r²SCAN gives a complex of added F and an As dangling bond (back bonds to two Ga and one In) in the vicinity of the Al2O3–In0.5Ga0.5As(110) interface (1.0-Å depth in In0.5Ga0.5As relative to interface 2, where the lower (110) face of In0.5Ga0.5As meets Al2O3) (remark: one site in one model; one charge is only metastable; a lower structure may be missing; the passivant also bonds to other atoms; the passivant doesn't stay bonded at the defect; the defect moves or rebonds away from this site; its depth differs with its charge; the same calculation in HSE06 missed its lab check) a 0/-1 trap level above the In0.5Ga0.5As valence band edge of -0.04 eV.